Computed values

Q: What does r2SCAN give for monoclinic PdPtSi4Ti2 (space group Pm, No. 6) (under 7.5 GPa pressure)?
A: The density of states within about 0.2 eV of the Fermi level is 0.352 states/eV per atom.

Task: estimate the PBEsol result for NiAs-type IrSn.
Answer: lowest optical phonon at the zone centre (negative if imaginary) 105.0 cm⁻¹